First-principles data

Cu (copper) (Fm-3m), Cr_Cu at the (111) CTB; r2SCAN meta-GGA; magnetic moment of Cr (on the site nearest the fault plane) 3.41 μB; magnetic moment of Cr (far from the fault) 3.39 μB
diamond (carbon), substitutional O dopant, charge state -1, 1 unpaired electron, free-carrier scattering neglected, defect concentration 1 × 10²⁰ cm⁻³; HSE06 (partly with r²SCAN force constants) + T-matrix and Boltzmann transport (remark: the same calculation in r2SCAN missed its lab check on dopants that give free carriers; leaves out scattering by the defect's spin or reorientation; rough, as its spin state depends on the k-points); reduction of the lattice thermal conductivity at 300 K 70 %; added thermal resistivity at 300 K 0.91 m K/kW
zinc blende AlN with Zn on 4.17% of the cation sites and Zr on 4.17% of the cation sites, stress-free, one quasi-random Al44Zn2Zr2N48 cell; DFT-LDA (remark: not checked against measurements); energy relative to the wurtzite phase 56.6 meV per formula unit
ZrO2 with the monoclinic P21/c structure and 12.5% cationic substitution by Ti, in-plane lattice fixed to the polar phase's (001) plane at -2% biaxial strain, most stable orientation of this phase, one Zr28Ti4O64 special quasirandom structure; r²SCAN+rVV10; mean Bader charge of Ti 2.35 e; mean Bader charge of Zr 2.68 e; mean Bader charge of O -1.32 e
bare C54-phase TiSi2(001), surface Si atom (bonded to 3 Ti, and to C and Co of the adsorbate; 0.2 Å above the adsorbate-free surface's top heavy atom) beside reacted CoCp(CO)2 (split into C5H5Co (on Si and Ti), CO (on Ti) and CO (on Si and Ti)), 0.64 nm⁻² coverage; r²SCAN ΔSCF on r²SCAN+rVV10 geometries (remark: its lab check passed, but had no case like this; the thin slab distorts; the surface is metastable, as it has a lower form; other products may be lower); core-level Si 2p3/2 binding energy (from the Fermi level, calibrated to one measured line) 99.17 eV; core-level Si 2p3/2 binding-energy shift (relative to the substrate's own line) 0.20 eV; initial-state part of the Si 2p3/2 shift (relative to the substrate's own line) 0.08 eV; final-state (screening) part of the Si 2p3/2 shift (relative to the substrate's own line) 0.12 eV
pristine Ru(0001), one impact of a neutral 25 eV Ar atom, launched straight down at a 0 K slab, toward a spot 0.1 Å from the middle of the widest space between top atoms, on a line 1.46 Å from one top Ru and 1.58 Å from a second, depths counted down from the highest host atom, negative values lying above it; r²SCAN molecular dynamics (remark: one trajectory, not a mean); distance from the projectile to its nearest atom (at 35.8 fs) 1.74 Å; distance from the projectile to its nearest atom (at 66.7 fs) 2.57 Å; distance from the projectile to its nearest atom (at 86.5 fs) 2.94 Å; distance from the projectile to its nearest atom (at 103.6 fs) 3.28 Å; distance from the projectile to its nearest atom (at 120.1 fs) 3.70 Å; distance from the projectile to its nearest atom (at 136.4 fs) 4.19 Å
Ru2Al3 (I4/mmm), N trapped at a vacancy of Al, the lowest of the inequivalent Al sites; r2SCAN meta-GGA (remark: not checked against measurements); log10 of the vacancies per host atom needed to trap half of the N (100 °C) -10.0; log10 of the vacancies per host atom needed to trap half of the N (400 °C) -5.8; log10 of the vacancies per host atom needed to trap half of the N (800 °C) -3.9
CH3CCH adsorbed on Mo(110); optB88-vdW//rev-vdW-DF2 (remark: the same calculation in rev-vdW-DF2 missed its lab check); adsorption energy (negative if bound) -3.89 eV; formation energy (against CH4(g) and H2(g)) 0.88 eV
interstitial O in a stack of orthorhombic Hf0.5Zr0.5O2 between W(001) electrodes with 6.0 more O per nm², 7.1 Å from the electrode's outer plane at interface 1, in the orthorhombic Hf0.5Zr0.5O2, 7.5×10¹³ per cm²; LAK (remark: one site in one model; the defect moves or rebonds away from this site; includes a wider rearrangement of the stack; a lone defect's would differ; far spins add noise; only one void was searched; not checked against measurements); formation energy at the electrode's Fermi level (against O2 molecules) -4.14 eV
gas-phase reaction Al(N(CH3)2)2(MeCp) → Al(N(CH3)2)2 + MeCp; r²SCAN+rVV10//PBE0-D3(BJ) (remark: not checked against measurements); reaction enthalpy at 298 K 293.2 kJ/mol
a-InGaZnO4, In atom (neighbours O at 2.07, 2.11, 2.14, 2.17 and 2.20 Å; nearest metal Zn at 3.06 Å; 2.31 Å from the defect) at an O vacancy (charge +2; the missing O was bonded to 2 In, 1 Ga and 1 Zn; nearest metals In at 2.3 Å, Zn at 2.4 Å, In at 2.5 Å, Ga at 2.8 Å and Zn at 3.3 Å); HSE06 ΔSCF on r²SCAN geometries (remark: not checked against measurements; a learned potential made the glass; without the cell's charged background, about 0.2 eV higher per unit of positive charge); core-level In 3d binding-energy shift (relative to its element's mean in the defect-free film) 0.56 eV
wurtzite AlN with substitutional Be on 6.25% of cations, charge-compensated by N vacancies on 2.08% of the N sublattice, cell and ions relaxed to zero stress, single Al45Be3N47 SQS cell; r²SCAN+rVV10; static permittivity perpendicular to c (at fixed strain) 7.95; static permittivity along c (at fixed strain) 9.36
gas-phase dissociative electron attachment e⁻ + dmbd → CH3C(CH2)C(CH2)2⁻ + H, parent molecule: 2,3-dimethyl-1,3-butadiene; ωB97M-V//ωB97X-D3(BJ) (remark: not checked against measurements); thermochemical threshold energy at 0 K 3.18 eV
loss of Br⁻ from TeBr2 on gas-phase electron attachment to leave neutral TeBr; r²SCAN-D4//ωB97X-D3(BJ) (remark: not checked against measurements); thermochemical threshold energy at 0 K -1.23 eV
near-interface oxygen vacancy in a-ZrO2/a-SiO2, 2-coordinated site (all Si) in amorphous SiO2, 3.1 Å away from interface 1; HSE06 hybrid DFT (remark: one site in one model; a metastable level; this method missed its lab check); transition level above valence band of amorphous ZrO2 (+2/+1) 3.31 eV; transition level below conduction band of amorphous ZrO2 (+2/+1) 1.75 eV; transition level above valence band of amorphous SiO2 (+2/+1) 4.07 eV; transition level below conduction band of amorphous SiO2 (+2/+1) 3.41 eV; transition level above valence band of amorphous ZrO2 (+1/0) 2.39 eV; transition level below conduction band of amorphous ZrO2 (+1/0) 2.67 eV
gas-phase ion-pair formation e⁻ + GaHMeCl → GaMeCl⁺ + H⁻ + e⁻; PBE0-D3(BJ)//ωB97X-D3(BJ) (remark: not checked against measurements); thermochemical threshold energy at 0 K 9.58 eV
reaction of Al(C2H5)3 with Si2H6 to form Al(C2H5)2(SiH3) and SiH3CH2CH3 in the gas phase; ωB97X-D3(BJ); Al-Si distance (new bond in the first product) 2.45 Å; Al-Si Mayer bond order (new bond in the first product) 0.93; Hirshfeld charge on the Al in the first product 0.49 e; Si-C distance (new bond in the second product) 1.87 Å; Si-C Mayer bond order (new bond in the second product) 1.06; Hirshfeld charge on the Si in the second product 0.30 e
AlN(0001) with its topmost Al atoms 75% NH2-capped and 25% NH3-capped, following MoF6 chemisorption via N-H* + MoF6 → N-MoF5* + HF, reaction MoF5* + H2 → MoHF4* + HF, supercell area 1.00 nm², p_gas = 10 Pa; transition-state theory on rev-vdW-DF2//r²SCAN+rVV10 (remark: not checked against measurements; a lower path may exist; the adsorbed by-product has given its proton to another atom; the polar slab has an unscreened field; the precursor's own reaction is doubtful; the reference surface relaxed to a lower form); log10 of the reverse rate constant in s⁻¹ (250 °C) 9.6
metal-insulator-metal stack (amorphous Al2O3, W(110) electrodes, O excess of 6.2 atoms/nm²), O atom (bonded to 3 Al at 1.75 to 1.83 Å; 3.3 Å into the amorphous Al2O3 from the electrode's outer plane) in a stack; r²SCAN ΔSCF (remark: atoms' shifts narrowly missed their lab check; one small model of the interface; the stack has a lower, rebuilt form; the oxide's binding energies are probably too high); core-level O 1s binding energy (from the Fermi level, calibrated to one measured line) 532.08 eV
gaseous CoCl2(AsH3), name: (arsine)dichlorocobalt; CCSD(T)//ωB97X-D3(BJ) (remark: not checked against measurements; a ground state's spin is unsure); adiabatic ionization energy 9.14 eV
3C-carborundum (F-43m), substitutional Ni on the Si site, lowest-energy structure taken separately for each charge; HSE06 hybrid DFT (remark: it may have changed its form; not checked against measurements); change in formation energy at +1% strain under uniaxial stress along [110] in the most favourable orientation (charge +1, Fermi level at the valence band top) -26 meV
gaseous AuMe(C2H4)⁺, doublet, cation of: (ethylene)(methyl)gold; ωB97X-D3(BJ); Hirshfeld charge on the Au atom 0.54 e; Hirshfeld charge on the methyl ligand 0.18 e; Hirshfeld charge on the ethylene ligand 0.28 e; Hirshfeld spin population on the Au atom 0.38; Hirshfeld spin population on the methyl ligand 0.56; Hirshfeld spin population on the ethylene ligand 0.06
zinc-blende aluminium arsenide (F-43m), diffusion of interstitial H, path: the lowest for long-range travel, charge +1; r2SCAN meta-GGA (remark: not checked against measurements); migration barrier at a hydrostatic volume change of -1.5% 0.451 eV; migration barrier at a hydrostatic volume change of +1.5% 0.548 eV; migration barrier at +2% biaxial strain in the (001) plane in the most favourable orientation 0.546 eV; migration barrier at -1% strain under uniaxial stress along [110] in the most favourable orientation 0.453 eV; migration barrier at +1% strain under uniaxial stress along [110] in the most favourable orientation 0.519 eV
gas-phase dissociation LaMeCl2⁻ → LaMeCl⁻ + Cl; ωB97M-V//ωB97X-D3(BJ) (remark: not checked against measurements); dissociation energy at 0 K 5.44 eV